formula	symmetry	system	theory	remark	result
ClF3(ads) on bare β-phase Ga2O3(010)	-	coverage 0.73 per nm², reacted: split into Cl (on O) and 3 × F (on Ga), 3 Cl-F bonds opened	rev-vdW-DF2//r2SCAN+rVV10	not checked against measurements; the surface is metastable, as it has a lower form; other products may be lower	adsorption energy with surface reaction, referenced to the gas-phase molecule (exothermic negative) -5.50 eV
F adatom on a bare AlN(10-10) slab	-	1.08 adsorbates per nm²	rev-vdW-DF2//r2SCAN+rVV10	not checked against measurements	electronic adsorption energy ΔE_ads, exothermic negative -4.76 eV; binding energy relative to ½ F2 (negative = more stable than ½ F2) -3.58 eV
monoclinic zirconium oxide	-	O vacancy defect next to a H interstitial, charge state -1, at the O site coordinated by 4 Zr at 2.15–2.27 Å	r2SCAN	-	Bader partial charge q on one zirconium atom lying 1.9 Å from the defect center 2.34 e; Bader partial charge q on one zirconium atom lying 2.0 Å from the defect center 2.38 e; Bader partial charge q on one zirconium atom lying 2.4 Å from the defect center 2.56 e; mean QTAIM charge q(O) of 2 atoms 2.4 Å from the centre of the defect -1.36 e; Bader partial charge q on one oxygen atom lying 2.7 Å from the defect center -1.30 e; Bader partial charge q on one oxygen atom lying 2.8 Å from the defect center -1.31 e
a 6-atom Ir cluster on α-cristobalite SiO2(101) with 4.9 NH2 per nm²	-	lowest flat-lying form	r2SCAN+rVV10	the program warned about an electronic state; the surface is metastable, as it has a lower form	shortest Ir-Ir distance in the cluster 2.28 Å; shortest bond length to surface N 2.11 Å; overall charge state of the cluster from Bader charge analysis -0.35 e; Hirshfeld-partitioned net spin moment on the supported cluster 0.1 Bohr magnetons; adhesion energy relative to the free cluster frozen in its supported geometry (positive = bound) 4.25 eV
transition state for S penetration into the Rh(111) surface	-	θ_S = 1.8 atoms/nm², between the lowest surface minimum and the lowest subsurface minimum at depth ≤ 2.15 Å	rev-vdW-DF2	the saddle leads to a state with a displaced host atom	height of S relative to the top atomic plane of the clean surface 0.43 Å; closest sulfur–rhodium contact distance 2.08 Å; S Bader charge -0.24 e
Ni(acac)2 adsorbed on Al/Ni-terminated NiAl(110)	-	acac: acetylacetonate	rev-vdW-DF2	this method missed its lab check on binding energies	adsorption Gibbs free energy ΔG_ads(T, p) at T = 200 °C and p = 10 Pa, harmonic approximation -0.42 eV; adsorption Gibbs free energy ΔG_ads(T, p) at T = 300 °C and p = 10 Pa, harmonic approximation -0.14 eV; adsorption Gibbs free energy ΔG_ads(T, p) at T = 400 °C and p = 10 Pa, harmonic approximation 0.13 eV
c-boron monophosphide	-	C-on-B substitution, uncharged, spin moment 1 μB per defect, 1e20 defects per cm³	r2SCAN + T-matrix and Boltzmann transport	this method missed its lab check; leaves out scattering by the defect's spin or reorientation; sensitive to a small gap between the defect's levels	⟨τph-def⁻¹⟩ at 1.5 THz (IFC perturbation only) 0.0077 ns⁻¹; ⟨τph-def⁻¹⟩ at 2 THz (IFC perturbation only) 0.025 ns⁻¹; ⟨τph-def⁻¹⟩ at 3 THz (IFC perturbation only) 0.13 ns⁻¹; ⟨τph-def⁻¹⟩ at 4 THz (IFC perturbation only) 0.43 ns⁻¹; ⟨τph-def⁻¹⟩ at 6 THz (IFC perturbation only) 3.0 ns⁻¹; ⟨τph-def⁻¹⟩ at 8 THz (IFC perturbation only) 9.8 ns⁻¹
hafnon (hafnium orthosilicate)	-	O vacancy defect, charge +1, spin 1/2, about Cs symmetry, nucleus: Hf with 8 O at 2.09 to 2.27 Å, 3.65 Å from the atom with the most spin	r2SCAN on HSE06 geometries	this charge is never the stable one	N↑ − N↓ in the atom's Voronoi cell 0.010 electrons
O interstitial in amorphous In-Ga-Zn-O (In:Ga:Zn = 1:3:6)	-	at a site where it rests at charge 0 as a peroxide ion, with O bonded to Zn at 1.97 Å, In at 2.19 Å, and O bonded to Ga at 1.86 Å, Zn at 2.13 Å, Zn at 2.23 Å	DD-PBE0	a learned potential made the glass; not checked against measurements, and a related check on crystals missed; a single hole may be bound too weakly; one site in one model; a lower form of another sort isn't counted	U_eff -1.09 eV
β-Si3N4	P63/m	Ga on Si's site, charge -1, no free-carrier scattering, 1e20 defects/cm³, averaged over directions	PBEsol (partly with r2SCAN force constants) + T-matrix and Boltzmann transport	the same calculation in r2SCAN missed its lab check on dopants that give free carriers; the defect's scattering is probably a little low; this method makes the pure crystal's conductivity far too high	κL at 200 K 112 W m⁻¹ K⁻¹; κL at 400 K 61.2 W m⁻¹ K⁻¹; κL at 600 K 43.3 W m⁻¹ K⁻¹
Ir(CH2CHCHCH2)* + O* -> Ir* + CH2CHCH(CH2)O* on iridium(111)	-	-	r2SCAN+rVV10//rev-vdW-DF2	this method puts whole depositions too far uphill	reaction energy for separately adsorbed reactants and products 0.89 eV
bare MgO(100)	-	ligand transfer O* + NbF5 → O-NbF4* + F*, which hands F to a top Mg atom (originally bonded to 5 O), 1.41 nm² cell	r2SCAN+rVV10	not checked against measurements; other bonds change too	energy change of reaction from isolated reactants to product, best site found -4.08 eV